a single Y adatom on monolayer WS2; transition-state theory on r2SCAN+rVV10 (remark: this method missed its lab check on barriers; the prefactor is assumed, and may be tenfold off); Γ_hop per path in the easiest direction at 25 °C 11000 s⁻¹; Γ_hop per path in the easiest direction at 100 °C 780000 s⁻¹; Γ_hop per path in the easiest direction at 250 °C 1.1e+08 s⁻¹; Γ_hop per path in the easiest direction at 400 °C 1.9e+09 s⁻¹